Simulation summary

DFT-HSE06 run on C (Fd-3m), O on C's site, charge -1, spin 1/2, about Cs symmetry, nucleus: C with 4 C at 1.49 to 1.55 Å, 1.49 Å from the atom with the most spin finished: principal ¹³C hyperfine value (smallest in size) = -18.2 MHz, principal ¹³C hyperfine value (middle in size) = -20.6 MHz, principal ¹³C hyperfine value (largest in size) = -21.7 MHz, core-polarization part of the isotropic ¹³C hyperfine coupling = 2.59 MHz
DFT-HSE06 run on 3C-SiC, V_Si-V_C associate, 3C polytype, charge -1, spin 1/2, about Cs symmetry, nucleus: C with 4 Si at 1.88 to 1.91 Å, 2.94 Å from the atom with the most spin, mean of 2 alike finished: principal ¹³C hyperfine value (smallest in size) = 12.9 MHz, principal ¹³C hyperfine value (middle in size) = 13.0 MHz, principal ¹³C hyperfine value (largest in size) = 24.1 MHz, core-polarization part of the isotropic ¹³C hyperfine coupling = -3.57 MHz